Computed values

With B3LYP-D4/C-PCM, we obtain for the fifth intermediate in the aqueous cleavage of the Si-N bond of Si(NH2)2F-NHSiH3 (a cluster model of silicon nitride) by HF (4 further explicit waters, etchant at 1 mol/L, associative path; at this point: adduct) a Si–N(leaving group) distance of 2.043 Å, an interatomic distance between Si and O in the new bond of 1.644 Å and a ∠(new bond, bond to LG) of 90 degrees.
Calculations on vacancy-mediated ruthenium diffusion in TiC (No. 225) (replacing titanium, with a titanium-site vacancy as its partner) with RPBE on r2SCAN geometries (remark: the same calculation in r2SCAN missed its lab check; an upper bound; a lower path may be missing) yield a diffusion activation energy at constant vacancy concentration of 4.39 eV.
With ωB97M-V/SMD//B3LYP-D4, we obtain for the second transition state in the aqueous cleavage of the B-N bond of B(OH)2-NHB(NH2)2 (a cluster model of boron nitride) by water (helped by H3PO4) (3 further explicit waters, etchant at 1 mol/L, associative path; at this point: H transfer) a B(central)–N(leaving) Wiberg index of 0.58, an IAO charge on the central B atom of 0.88 e and an IAO charge on the leaving N of -0.72 e.
With RPBE//rev-vdW-DF2, we obtain for the reaction of adsorbed Ta(CH3O)5 with adsorbed H to form adsorbed Ta(CH3O)4 and adsorbed CH3OH on the Si-terminated (10-12) facet of TaSi2 (remark: the saddle is only one stage's, and another may be higher; DFT didn't follow the whole path) an energy barrier measured from the isolated adsorbed reactants of 1.43 eV.
Calculations on silicon at the tellurium position in alpha-TeO2 with r2SCAN with HSE06 band edges (remark: such peaks were too low in GaN) yield a free-to-bound emission peak (radiative hole capture, initial q = -2) of 2.00 eV.
Calculations on a Mg atom (bonded to 2 C, and to 4 Ru of the surface) of intact adsorbed MgCp2 on adsorbate-free Ru(0001) (surface coverage 0.99 nm⁻²) with PBEsol ΔSCF on r2SCAN+rVV10 geometries (remark: not checked against measurements; partly dissociated, with a bond stretched by over 18%) yield a core-level Mg 2p3/2 binding-energy shift (relative to Mg bonded to 10 C in gaseous MgCp2, after adding the adsorbate-free surface's work function) of -1.69 eV.
Calculations on an O atom (bonded to 2 In and 1 Ga at 1.84 to 2.26 Å) in non-crystalline InGaZnO4 formed by cooling at 270 kelvin per picosecond (non-defective cell, melt-quench realization 8) with LAK on r2SCAN geometries (remark: such values missed their lab check; a learned potential made the glass) yield a ¹⁷O C_Q of 3.90 MHz.
Calculations on hydrogen in an interstitial position in baddeleyite (ZrO2) (total spin moment of 0 μB in the +1 charge state and 1 μB in the 0 charge state) with HSE06 + one-dimensional multiphonon theory (remark: one charge is never the lowest (negative U); from an extrapolated curve; near or past the s-wave limit, so it only shows fast capture; such values missed their lab check badly, and real capture can be far faster) yield a direct nonradiative multiphonon electron capture cross section at T = 300 K, initial charge state +1 of 1.4e-13 cm², a direct nonradiative multiphonon electron capture cross section at T = 150 K, initial charge state +1 of 1.9e-13 cm², a direct nonradiative multiphonon electron capture cross section at T = 450 K, initial charge state +1 of 1.3e-13 cm², a direct multiphonon electron capture coefficient at 300 K for the defect in charge state +1 of 9.4e-07 cm³/s and an activation energy of the electron capture cross-section near 300 K, charge state +1 of -0.01 eV.
With PBEsol, we obtain for Ca-Nb co-doped wurtzite GaN with 4.17% Ca and 2.08% Nb on the cation sites (fully relaxed Ga45Ca2NbN48 supercell, one special quasi-random structure) (remark: not checked against measurements) a √(C33^D/ρ) of 7.61 km/s.
Calculations on a slab model of the orthorhombic Pca21 HfO2 (011) surface (free-standing, 8 cation layers) (polarization along c, 2 F⁻ adsorbed on the positive surface and 2 O replaced by F on the negative surface per 37 Å² cell) with HSE06 on r2SCAN+rVV10 geometries (remark: not checked against measurements; it may have no barrier to the lower form; only metastable; the k-mesh can miss a band edge) yield an ionization potential (IP) on the positive-polarization side of 6.88 eV, an ionization potential (IP) of the negative polar face of 6.48 eV, an EA of the positively polarized surface of 1.87 eV, an electron affinity E_vac − EC on the side with negative bound polarization charge of 1.47 eV and a calculated VBM–CBM gap (counting any surface states) of 5.01 eV.
With r2SCAN+rVV10, we obtain for Hf0.5Zr0.5O2 (polar orthorhombic, Pca2_1) co-doped with Al on 6.25% and Sc on 6.25% of cation sites, with charge-compensating vacancies on 3.12% of the O sublattice (unstressed, one Hf14Zr14Al2Sc2O62 SQS, uniform polarization inversion, polar → tetragonal → reversed polar) (remark: this method missed its lab check; a more distorted form of the stress-free polar phase is lower; probably an upper bound; real films switch at far lower fields) an intrinsic coercive field from max. dE/dP along the path, forward switching of 14.7 MV/cm and an intrinsic coercive field for backward switching, from the steepest slope of the energy path of 10.3 MV/cm.
Calculations on B at the coincidence interface of Rh(111) with two sheets of graphene (one solute atom per 0.81 nm², matched at 13:16 surface cells, rotated by 13.9°, graphene strained by -1.6% and -1.6%) with rev-vdW-DF2 (remark: not checked against measurements; an idealized interface, with no sites tried inside the graphene) yield an E_seg,min (from a bulk Rh interstitial site, negative if bound) of -0.38 eV.
Calculations on the removal of one chlorine atom from an isolated TiCl3(NH2) molecule to leave TiCl2(NH2) with r2SCAN-D4//ωB97X-D3(BJ) (remark: not checked against measurements) yield a ΔE_diss(0 K) of 4.27 eV.
With HSE06-D3(BJ) on r2SCAN+rVV10 geometries, we obtain for a single H atom on a freestanding 1H-WS2 monolayer with one S vacancy in the top surface (where it lands from below) a total magnetization of 1 μB, a size of the largest atomic moment that opposes the main one (in its PAW sphere) of 0.12 μB, a size of the largest atomic moment (in its PAW sphere) of 0.44 μB and a calculated band gap at Γ for a periodic sheet of 80 atoms of 1.05 eV.
With r2SCAN-D4//ωB97X-D3(BJ), we obtain for the gas-phase dissociative ionization e⁻ + nPrOH → CH3CH2CH2O + H⁺ + 2 e⁻ (parent molecule: 1-propanol) a thermodynamic energy threshold E_thr at 0 K of 17.74 eV.
Calculations on an In atom (bonded to 5 O at 2.04 to 2.25 Å) in amorphous In-Ga-Zn-O (In:Ga:Zn = 3:1:2) (non-defective cell, melt-quench realization 4) with HSE06 on r2SCAN geometries (remark: such values missed their lab check, which had only other elements; a learned potential made the glass) yield a ¹¹⁵In NMR quadrupolar coupling parameter C_Q of 209 MHz.